When a Ga atom (bonded to 4 O at 1.82 to 1.88 Å) (the lower in coupling of 2 such) in amorphous-phase InGaZnO4 (undefected host, quenched structure no. 1) is calculated with HSE06 on r²SCAN geometries (remark: such values missed their lab check; a learned potential made the glass), the quadrupole coupling C_Q of ⁷¹Ga is 10.6 MHz.